Calculated properties

compound & space group & system & method & remark & result \\
\hline
tetragonal In₂GaPBi₂ & #119 & - & PBEsol & - & electronic DOS in a window of about ±0.2 eV centered on the Fermi energy 0.088 states/eV per atom \\
tetragonal AgAl₂S₄ & #111 & - & HSE06 & - & electronic DOS in a window of about ±0.2 eV centered on the Fermi energy 0.478 states/eV per atom \\
hcp Cu & P63/mmc & +3% biaxial strain in the (0001) plane & r2SCAN & - & electronic DOS in a window of about ±0.2 eV centered on the Fermi energy 0.306 states/eV per atom; ⟨vF⟩ 10.09 10⁵ m/s; E(ε) − E(0) 17.52 meV/atom; mean in-plane stress σ∥ (positive = tensile) 7.598 GPa \\
monoclinic In₅Sn₂ & #12 & under uniaxial strain of +0.5% in the [100] direction & LDA & doubtful & electronic DOS in a window of about ±0.2 eV centered on the Fermi energy 0.452 states/eV per atom \\
trigonal Nb₃S₅Se & #156 & - & TM & - & electronic DOS in a window of about ±0.2 eV centered on the Fermi energy 0.939 states/eV per atom \\
hexagonal Co₄Ni₃Pd & #187 & - & OFR2 & - & electronic DOS in a window of about ±0.2 eV centered on the Fermi energy 0.981 states/eV per atom; spin polarization ratio near the Fermi energy -69.03 %; largest local spin magnetic moment μ_spin 1.776 Bohr magnetons \\
Sc4ZrFe5 & P4/mmm & at 6 GPa & optB88-vdW & - & electronic DOS in a window of about ±0.2 eV centered on the Fermi energy 1.113 states/eV per atom; largest local spin magnetic moment μ_spin 1.329 Bohr magnetons \\
HfTiTe4 & P2/m & - & r²SCAN+rVV10 & - & electronic DOS in a window of about ±0.2 eV centered on the Fermi energy 0.306 states/eV per atom \\
Gd3Si2 & P4/mbm & - & HSE06 & - & electronic DOS in a window of about ±0.2 eV centered on the Fermi energy 0.451 states/eV per atom; spin polarization ratio near the Fermi energy 26.98 %; largest local spin magnetic moment μ_spin 7.472 Bohr magnetons \\
Hf4InC2Sb & P-6m2 & at 7.5 GPa & WC & doubtful: the average over energy may be far from the value at the Fermi level itself, and can even change the other way & electronic DOS in a window of about ±0.2 eV centered on the Fermi energy 0.332 states/eV per atom \\
trigonal HfZrSe₂Te₂ & #164 & - & LDA & - & electronic DOS in a window of about ±0.2 eV centered on the Fermi energy 0.275 states/eV per atom \\
tetragonal Mo2B & I4/mcm & - & rev-vdW-DF2 & - & electronic DOS in a window of about ±0.2 eV centered on the Fermi energy 0.702 states/eV per atom \\
orthorhombic Ir₂Co₃PtAl₂ & #47 & - & PBEsol & - & electronic DOS in a window of about ±0.2 eV centered on the Fermi energy 1.188 states/eV per atom; spin polarization ratio near the Fermi energy -28.05 %; polycrystalline shear modulus in the Voigt-Reuss-Hill approximation 93.72 GPa; VRH-averaged elastic modulus E 246.4 GPa; largest local spin magnetic moment μ_spin 1.537 Bohr magnetons; Poisson's ratio νH in the Hill approximation 0.315 \\
tetragonal ZrV₂N & #129 & - & HSE06 & - & electronic DOS in a window of about ±0.2 eV centered on the Fermi energy 0.680 states/eV per atom \\
Fe5Co2Pt & R3m & +4.5% biaxial strain in the (0001) plane & r2SCAN & - & electronic DOS in a window of about ±0.2 eV centered on the Fermi energy 0.596 states/eV per atom; spin polarization ratio near the Fermi energy -52.62 %; largest local spin magnetic moment μ_spin 3.144 Bohr magnetons; E(ε) − E(0) 56.24 meV/atom; mean in-plane stress σ∥ (positive = tensile) 15.37 GPa \\
tetragonal NpRh₂Ge₂ & #139 & biaxial ε∥ = +0.5%, (110) plane & r2SCAN & - & electronic DOS in a window of about ±0.2 eV centered on the Fermi energy 0.561 states/eV per atom; spin polarization ratio near the Fermi energy 24.45 %; largest local spin magnetic moment μ_spin 3.907 Bohr magnetons \\
tetragonal Sc₂PtCu₂ & #139 & under uniaxial strain of -1.6% in the [110] direction & HSE06 & - & electronic DOS in a window of about ±0.2 eV centered on the Fermi energy 0.342 states/eV per atom \\
orthorhombic MgZrPd₂ & #65 & (100) in-plane biaxial strain of +4.5%, no out-of-plane cell relaxation & LDA & - & electronic DOS in a window of about ±0.2 eV centered on the Fermi energy 0.691 states/eV per atom \\
monoclinic W₄CoAl₃ & #8 & at the lattice parameters of Ti₄CoAl₃ & HSE06 & - & electronic DOS in a window of about ±0.2 eV centered on the Fermi energy 0.337 states/eV per atom; spin polarization ratio near the Fermi energy 11.85 %; largest local spin magnetic moment μ_spin 1.969 Bohr magnetons \\
cubic SrBaTiVO₆ & #216 & at the lattice parameters of SrBaZrVO₆ & TPSS & - & electronic DOS in a window of about ±0.2 eV centered on the Fermi energy 0.311 states/eV per atom; spin polarization ratio near the Fermi energy 96.88 %; largest local spin magnetic moment μ_spin 0.893 Bohr magnetons \\
cubic Pu₄BiP₃ & #221 & - & rVV10 & - & electronic DOS in a window of about ±0.2 eV centered on the Fermi energy 2.375 states/eV per atom; spin polarization ratio near the Fermi energy 99.29 %; largest local spin magnetic moment μ_spin 4.785 Bohr magnetons \\
tetragonal MnFe₆Co & #123 & under uniaxial strain of +1.5% in the [001] direction & PBEsol & - & electronic DOS in a window of about ±0.2 eV centered on the Fermi energy 1.010 states/eV per atom; spin polarization ratio near the Fermi energy 32.64 %; largest local spin magnetic moment μ_spin 2.273 Bohr magnetons; E(ε) − E(0) 1.175 meV/atom; axial stress under uniaxial loading (tensile positive) 2.422 GPa \\
Ru4PtGa5 & P4/mmm & - & AM05 & - & electronic DOS in a window of about ±0.2 eV centered on the Fermi energy 0.703 states/eV per atom \\
orthorhombic PbSiC₂ & #25 & under 0.5 GPa pressure & rev-vdW-DF2 & - & electronic DOS in a window of about ±0.2 eV centered on the Fermi energy 0.337 states/eV per atom \\
BaRu2SbP & I4mm & on the lattice of BaRu2AsP & BLYP & - & electronic DOS in a window of about ±0.2 eV centered on the Fermi energy 0.392 states/eV per atom \\
orthorhombic WNi₂ & #63 & biaxial ε∥ = +2%, (001) plane & PBEsol & - & electronic DOS in a window of about ±0.2 eV centered on the Fermi energy 0.737 states/eV per atom; E(ε) − E(0) 15.10 meV/atom; mean in-plane stress σ∥ (positive = tensile) 9.858 GPa \\
Cr4Mn2CAs & P-3m1 & - & AM05 & - & electronic DOS in a window of about ±0.2 eV centered on the Fermi energy 1.042 states/eV per atom \\
rhombohedral CuB₂SiO₆ & #148 & - & AM05+SOC & - & electronic DOS in a window of about ±0.2 eV centered on the Fermi energy 0.485 states/eV per atom; largest local spin magnetic moment μ_spin 0.650 Bohr magnetons; magnitude of the largest atomic orbital magnetic moment 0.091 Bohr magnetons \\
monoclinic WAs₂ (tungsten diarsenide) & #12 & - & HSE06 & - & electronic DOS in a window of about ±0.2 eV centered on the Fermi energy 0.305 states/eV per atom \\
cubic CuPtAgAl & #216 & - & LDA & - & electronic DOS in a window of about ±0.2 eV centered on the Fermi energy 0.312 states/eV per atom; ⟨vF⟩ 10.85 10⁵ m/s \\
orthorhombic InGa₃N₂As₂ & #35 & - & PBEsol & - & electronic DOS in a window of about ±0.2 eV centered on the Fermi energy 0.173 states/eV per atom \\
NiFe2Se4 & C2/m & -1.5% biaxial strain in the (001) plane & PBEsol & - & electronic DOS in a window of about ±0.2 eV centered on the Fermi energy 0.763 states/eV per atom; spin polarization ratio near the Fermi energy 2.83 %; largest local spin magnetic moment μ_spin 0.708 Bohr magnetons; E(ε) − E(0) 4.316 meV/atom; mean in-plane stress σ∥ (positive = tensile) -3.056 GPa \\